[PBEsol ΔSCF on r2SCAN+rVV10 geometries] hydroxylated monoclinic (-111) HfO2 with surface densities of 2.3 × 10¹⁴ cm⁻² terminal OH, 2.3 × 10¹⁴ cm⁻² bridging OH and 2.3 × 10¹⁴ cm⁻² H2O, C atom (in C2H6Al; bonded to 3 H and Al; C-Al 1.98 Å) of the adsorbed product of the step O-H* + AlMe3 → O-AlMe2* + CH4, coverage 0.76 per nm² (remark: its lab check passed, but had no case like this; the product may have lower forms): C 1s BE (vs. E_vac of the adsorbate-free surface, one-point calibration to experiment) = 288.23 eV
[HSE06 ΔSCF on r2SCAN+rVV10 geometries] TMS-silylated amorphous SiO2 with 2.1 O-SiMe3 and 2.1 OH per nm², C atom (in C4H8O; bonded to 2 H and 2 C; one of 2 alike) of reacted butanal (turned into C5H11O (with CH3 from the slab, on Si)), coverage 0.69 per nm² (remark: its lab check passed, but had no case like this; one small patch, and a learned potential made the glass; the surface is metastable, as it has a lower form; other products may be lower): C 1s BE (vs. E_vac of the adsorbate-free surface, one-point calibration to experiment) = 289.34 eV